Calculated properties

According to vdW-DF-cx, In2V2O7 (110) (C2/m, No. 12) (thickness t = 5.1 Å) has a net magnetic moment μ of 0.00 Bohr magnetons per atom. According to HSE06, a (001) film of Cr2ZrS4 (about 11 Å thick (on the ordered crystal's own axes), with O for the outermost S) has an electronic density of states near the Fermi level (within about 0.2 eV) of 0.156 states/eV per atom, a spin polarization near the Fermi level of -41.54 % and a largest local magnetic moment (spin contribution) of 3.242 μ_B. According to r2SCAN, La substituting for Sc (14-fold site) in Sc2Pd (Fd-3m) (1 in 16) has a unit-cell parameter a of 12.55 angstrom, a mean dopant–neighbour distance over the 2 closest atoms of 2.955 angstrom and a ΔV/V (per-atom volumes) of 2.441 %. According to PBEsol, Ca8RhAg2 (C2/m, No. 12) has an electronic density of states near the Fermi level (within about 0.4 eV) of 0.874 states/eV per atom.